zinc-blende cadmium monosulfide in F-43m, Al at an interstitial site (Al_i) by r2SCAN meta-GGA (remark: with the framework broken) → binding energy of one added Al atom -3.05 eV